DFT results

Crystal, Symmetry, System, Method, Volume per atom [Å³ per atom]
monoclinic ordered Mg0.5Zn0.5O, Pm, +1% isotropic strain within the (001) plane, PET-OMat-S (machine-learned potential), 10.1
Cd5PbSe6, P-3m1, -, PET-OMAD-S (machine-learned potential), 23.3